{"compound": "Zn₃Al₂Se₆", "space_group": "R3", "method": "MACE-MPA-0 (machine-learned potential)", "single-crystal elastic constant C44 [GPa]": 22.41, "Poisson's ratio (Hill)": 0.276, "longitudinal acoustic velocity (polycrystalline average) [km s⁻¹]": 4.211, "speed of sound (shear waves, polycrystal) [km s⁻¹]": 2.343, "Debye temperature (elastic) [K]": 266.2}
{"compound": "Si5Ge3Sn2", "space_group": "Cm", "method": "GFN1-xTB (tight binding)", "mean atomic volume [A^3/atom]": 24.2}